{"compound": "Li3MnPtO6", "space_group": "C2", "method": "r2SCAN", "states at the Fermi level [per eV per atom]": 0.14}